Simulation summary

Compound  Space group  Functional  Volume [Å³/atom]
Ag2Pd  P-3m1  DFT-r2SCAN  16